Computed values

With r2SCAN, we obtain for SrCu2SeS (Cmcm) a magnitude of e²qQ/h at the Cu site of 20.2 MHz, a highest NQR transition frequency for Cu of 10.2 MHz, a selenium electric field gradient (Vzz) of -24.8 ×10²¹ V/m², a quadrupole asymmetry parameter for selenium of 0.57, a sulfur electric field gradient (Vzz) of 8.80 ×10²¹ V/m² and a quadrupole asymmetry parameter for sulfur of 0.19.
Calculations on C8H16CuF6N4O4V (P2/c) with r²SCAN+rVV10 yield a magnitude of e²qQ/h at the V site of 14.0 MHz and a highest NQR transition frequency for V of 2.99 MHz.